{"formula": "InGaZnO4 in a low-density amorphous state at 5.53 g/cm³", "case": "In atom (with a share of the trapped electrons; neighbours O at 2.08, 2.12, 2.29 and 2.45 Å; nearest metal In at 2.75 Å; 1.55 Å from the defect) at an O vacancy (charge 0; the missing O was bonded to 2 In and 1 Ga; nearest metals In at 1.5 Å, In at 2.0 Å, Ga at 2.9 Å, Ga at 3.2 Å and In at 3.2 Å)", "xc": "HSE06 on r²SCAN geometries", "remark": "such values missed their lab check, which had only other elements; a learned potential made the glass; the sign means little, as η is near 1", "¹¹⁵In nuclear quadrupole coupling constant (C_Q) [MHz]": -319, "η (EFG)": 0.97}